We ran r2SCAN+rVV10 on the band of the O-H stretch of hydrogen-bonded OH bonded to Si (mixed with the O-H stretch of weakly hydrogen-bonded OH bonded to Hf and Si; the lower in wavenumber of 2 such; one mode per cell) at the reacting site after the step O-HfCl3* + HCOOH → O-HfCl2(O2CH)* + HCl (earlier: HfCl4 binds at O-H and loses Cl as HCl) on α-cristobalite SiO2(101) with 4.9 single silanols per nm² (1.6 nm² cell) (remark: the product may have lower forms) and found that its d_avg of the bonds involved in the stretching mode is 0.971 Å, its Cartesian force constant of the bonded pair projected onto the bond axis is 44.6 eV/Å², its contribution of the assigned motion to the band is 60 % and its hydrogen-to-oxygen distance in the hydrogen bond is 1.82 Å.